DFT results

| Compound | Case | Theory | Remark | Median lowest-site insertion energy E_ins (5 cells, free-gas reference, negative = bound) [eV] |
|---|---|---|---|---|
| a-SiO2 | one H2O molecule | PBE0-D3(BJ) on r2SCAN+rVV10 geometries | not checked against measurements; a learned potential made the glass | -0.43 |